clean W(110) surface versus an a-HfO₂ surface with 6.7 OH groups per nm², initial uptake of tetrakis(dimethylamido)hafnium after the inhibitor benzaldehyde (100 Pa; a layer with a one-molecule gap in each cell wherever it stays), precursor pressure of 10 Pa by transition-state theory on rev-vdW-DF2//r2SCAN+rVV10 (no better than guessing on published processes) (remark: this method missed its lab check on sticking probabilities; first steps on ideal surfaces, not a film's selectivity; one patch of a glass that a learned potential made; this approach missed its lab check on selectivity; uptake on W(110) may be too high) => log10(R_W(110)/R_HfO₂) for uptake at 150 °C 0.0, log10(R_W(110)/R_HfO₂) for uptake at 250 °C 0.0, log10(R_W(110)/R_HfO₂) for uptake at 350 °C -0.1
cubic AlScAg₂ in Fm-3m, (111) single crystal, in-plane transport perpendicular to [10-1], fully diffuse surface scattering (p = 0) by r2SCAN + a Boltzmann size-effect model (remark: not checked against measurements; its bulk resistivity comes from a calculation that missed its lab check) => square-wire resistivity at 295 K and 5 nm linewidth 46.3 μΩ·cm, square-wire resistivity at 295 K and 10 nm linewidth 31.6 μΩ·cm, square-wire resistivity at 295 K and 20 nm linewidth 24.1 μΩ·cm
H/Si₀.₅Ge₀.₅(100)-(2×1) (two H per dimer, one on each atom), reaction Ge2H6 → GeH2(GeH3)* + H* (opening one of the surface's Si-Ge bonds), surface cell area 1.22 nm² by optB88-vdW//r2SCAN+rVV10 (remark: not checked against measurements; one random arrangement of the alloy) => E(adsorbed products) − E(separated reactants) -0.65 eV
SiFI₃* on Si-terminated C54-TiSi₂(111) by rev-vdW-DF2 => change in zero-point vibrational energy (ZPVE) upon adsorption 0.01 eV, q_Bader(ads) -0.04 e, Δφ on adsorption at 1.36 nm² per adsorbate -0.09 eV, highest harmonic vibrational frequency of the adsorbate 849 1/cm